With PBEsol, we obtain for AlInS3 (space group R32, #155) a length of lattice vector a of 6.316 Å, a length of lattice vector c of 16.89 Å, a mass density of 4.063 g cm⁻³, a nearest-neighbor distance averaged over all atoms of 2.448 Å and an avg. distance from S to its 4 NNs of 2.521 Å.
With PBEsol, we obtain for the (11-20) facet of CrTiC2 (space group R-3m, #166) (4.4 Å film) (remark: doubtful) a surface energy per unit area of 3.26 J/m².